Calculated properties

When the MoP(10-11)/GaSb(110) interface is calculated with r2SCAN+rVV10, the shortest distance across is 2.52 Å and the interface dipole is -0.0574 eV.

When the MnAl(201)/Ti$_3$AlC$_2$(0001) interface is calculated with r2SCAN+rVV10, the shortest distance across is 2.61 Å.

When the FeNi$_3$(100)/Ba$_3$SiO$_5$(001) interface is calculated with r2SCAN+rVV10, the shortest distance across is 1.90 Å and the interface dipole is 3.77 eV.

We ran r2SCAN+rVV10 on the Ag(111)/Ag$_2$ZnSnS$_4$(001) interface and found that its shortest distance across is 2.71 Å and its interface dipole is 0.0652 eV.

We ran r2SCAN+rVV10 on P-3m1 PtSe2(0001) on Fm-3m BaTe(100) and found that its shortest distance across is 3.39 Å and its interface dipole is 0.773 eV.

When the NbGe$_2$(10-10)/B(11-20) interface, fit 2 is calculated with r2SCAN+rVV10, the shortest distance across is 2.06 Å and the interface dipole is -0.201 eV.

When Fm-3m Ag(100) on F-43m HfPdSn(100) is calculated with r2SCAN+rVV10, the shortest distance across is 2.68 Å and the interface dipole is 0.305 eV.

When Fm-3m TiN(100) on P4/nmm LaOF(001) is calculated with r2SCAN+rVV10, the shortest distance across is 2.08 Å and the interface dipole is -0.540 eV.

We ran r2SCAN+rVV10 on Fm-3m Ag(100) on C2/m Al2O3(100) and found that its shortest distance across is 2.69 Å and its interface dipole is 1.08 eV.

We ran r2SCAN+rVV10 on the SrTiO$_3$(100)/Cu$_3$VSe$_4$(100) interface and found that its shortest distance across is 1.82 Å.

When the Ti$_2$O(01-11)/CuCl(110) interface is calculated with r2SCAN+rVV10, the shortest distance across is 2.48 Å and the interface dipole is -1.39 eV.

When the Co$_2$MnAl(100)/WSe$_2$(0001) interface is calculated with r2SCAN+rVV10, the shortest distance across is 2.33 Å and the interface dipole is 0.117 eV.

When Fm-3m VN(100) on P-3m1 MgAl2C2(0001) is calculated with r2SCAN+rVV10, the shortest distance across is 1.99 Å and the interface dipole is 0.327 eV.

When the BaZrO$_3$(110)/SiO$_2$(100) [I-42d] interface is calculated with r2SCAN+rVV10, the shortest distance across is 1.61 Å.

We ran r2SCAN+rVV10 on P-6m2 WC(10-11) on Pnma GeSe(100) and found that its shortest distance across is 2.12 Å and its interface dipole is 0.313 eV.

When P6/mmm YSi2(11-20) on R3m InSe(0001) is calculated with r2SCAN+rVV10, the shortest distance across is 3.07 Å and the interface dipole is -0.317 eV.

When the Ta$_2$C(10-10)/Ca$_2$V$_2$O$_7$(001) interface is calculated with r2SCAN+rVV10, the shortest distance across is 1.96 Å and the interface dipole is -1.48 eV.

We ran r2SCAN+rVV10 on Im-3m Nb(110) on I4/mmm Li2CN2(101) and found that its shortest distance across is 2.34 Å and its interface dipole is 2.51 eV.

When Fddd TiGe2(010) on P63/mmc Al5C3N(0001) is calculated with r2SCAN+rVV10, the shortest distance across is 2.11 Å and the interface dipole is 1.05 eV.

We ran r2SCAN+rVV10 on the Pd$_2$Ge(10-10)/GaAs(110) interface and found that its shortest distance across is 2.43 Å and its interface dipole is -0.0178 eV.

We ran r2SCAN+rVV10 on the tetragonal MoO$_2$(100)/rhombohedral LaAlO$_3$(10-14) interface and found that its shortest distance across is 1.90 Å and its interface dipole is 2.20 eV.

When I4/mcm Hf2Si(101) on F-43m AlSb(110) is calculated with r2SCAN+rVV10, the shortest distance across is 2.56 Å and the interface dipole is -0.931 eV.

When the Ta$_2$AlC(0001)/RbHoSe$_2$(0001) interface is calculated with r2SCAN+rVV10, the shortest distance across is 3.72 Å and the interface dipole is 3.26 eV.

When the ScF$_3$(100)/InP(100) interface, fit 2 is calculated with r2SCAN+rVV10, the shortest distance across is 2.18 Å.

When the Cu(100)/AlGaAs$_2$(001) [zincblende (100)] interface is calculated with r2SCAN+rVV10, the shortest distance across is 2.42 Å and the interface dipole is 0.174 eV.

We ran r2SCAN+rVV10 on R-3m PtTe(0001) on Fd-3m Ge(111), fit 2 and found that its shortest distance across is 2.70 Å and its interface dipole is -0.131 eV.

When the TiAlN$_2$(001) [rock salt (100)]/ZnTiO$_3$(10-14) interface is calculated with r2SCAN+rVV10, the shortest distance across is 1.79 Å and the interface dipole is -1.63 eV.

We ran r2SCAN+rVV10 on the TiAl(101)/SrMg$_2$As$_2$(0001) interface, fit 3 and found that its shortest distance across is 2.67 Å and its interface dipole is 1.58 eV.

When the HfSi(110)/ScNiBi(110) interface is calculated with r2SCAN+rVV10, the shortest distance across is 2.27 Å and the interface dipole is 0.180 eV.

We ran r2SCAN+rVV10 on the V$_3$Sb(100)/V$_3$Sn(100) interface and found that its shortest distance across is 2.43 Å.

When the CoSi$_2$(111)/SnSe$_2$(0001) interface is calculated with r2SCAN+rVV10, the shortest distance across is 2.30 Å and the interface dipole is -0.206 eV.

When the TaB(010)/ScN(100) interface is calculated with r2SCAN+rVV10, the shortest distance across is 2.07 Å and the interface dipole is 1.04 eV.